Formula  Space group  Case  Method  Remark  Result
α-Al2O3  R-3c  interstitial Al, charge -2, spin 1/2, about C3 symmetry  HSE06  the state is in doubt  total spin population on the Al atoms 0.67 electrons; total spin population on the O atoms 0.33 electrons
wurtzite AlN  -  nitrogen-site carbon, spin-1/2 center with charge 0, near-Cs symmetry  HSE06  -  total spin population on the Al atoms 0.14 electrons; total spin population on the C atoms 0.62 electrons; total spin population on the N atoms 0.24 electrons